r²SCAN+D3(BJ)-ATM run on orthorhombic strontium zirconium trioxide (Pnma), P_O (site 2 of 2), 4.17% P doping finished: theoretical widest band gap in the vicinity of the Fermi level = 1.606 eV, theoretical highest occupied to lowest unoccupied eigenvalue gap = 0.950 eV
DFT-LDA run on Mg3Y3PtPd2 (P-62m), (10-10) surface, 19.0 Å film finished: electronic density of states near the Fermi level (within about 0.2 eV) = 0.799 states/eV per atom
SOGGA run on RhPd2In4 (I4/mmm), neutral In vacancy, 28-atom cell finished: electronic density of states near the Fermi level (within about 0.4 eV) = 0.477 states/eV per atom
PBEsol+DMFT run on MnIr2Al4 (R-3m), (0001) surface, 6.7 Å film finished: theoretical VBM–CBM gap = 0.00 eV
HSE06 hybrid DFT run on Ti₄Pt₃NiGe₄ (R3m), Co_Ni, 1-in-4 replacement finished: theoretical highest occupied to lowest unoccupied eigenvalue gap = 0.000 eV
EAM (force field) run on TiTaAl (101̄0) (P6₃/mmc), 11.8 Å thick film finished: surface formation energy = 1.27 J/m^2
HSE06 hybrid DFT run on CsCaMnCl6 (C2), (100) surface, 10.4 Å film finished: electron affinity = 5.94 eV
HSE06 hybrid DFT run on Sc₇AlN₈ (P2/m), neutral V_Sc (site 3 of 5), 32-atom supercell (remark: doubtful) finished: net spin magnetisation per cell = 3 μB
r2SCAN meta-GGA run on corundum-type diindium trioxide, Fe_In, 1-in-16 replacement finished: theoretical widest band gap in the vicinity of the Fermi level = 1.362 eV, theoretical highest occupied to lowest unoccupied eigenvalue gap = 1.362 eV [experiment: undoped In2O3 (corundum (α), R-3c): optical gap = 3.7 eV]
rev-vdW-DF2 run on V₅CrPd₂ (P4̄m2) (remark: doubtful) finished: mean atomic volume = 13.5 A^3/atom
r²SCAN+D4 run on In2S3 (R-3c), (10-10) surface, 7.6 Å film finished: theoretical direct gap Eg,dir = 1.952 eV [experiment: bulk In2S3 (β, tetragonal, spinel type, I41/amd): smallest direct gap = 2.03 eV]
HSE06 hybrid DFT run on Ce₂Si₇ (Cmmm), Sn_Si (4-fold site), 1-in-28 replacement finished: electronic density of states near the Fermi level (within about 0.4 eV) = 0.562 states/eV per atom
HSE06 hybrid DFT run on CuAl₂AsSe₂ (100) (I4̄m2), 9.9 Å thick film finished: theoretical VBM–CBM gap = 0.00 eV
DFT (PBEsol) run on Ba₃Cr₂S₆ (R3̄c), N_S, 1-in-24 replacement (remark: not the ground state) finished: theoretical widest band gap in the vicinity of the Fermi level = 0.512 eV, theoretical highest occupied to lowest unoccupied eigenvalue gap = 0.512 eV
r2SCAN meta-GGA run on Pb₂As₃O₆Br (P2₁/m), S_Br, 1-in-4 replacement finished: substitution energy = 2.79 eV
HSE06 hybrid DFT run on Sc₂In₂S (112̄0) (R3̄m), 3.5 Å thick film finished: theoretical VBM–CBM gap = 0.00 eV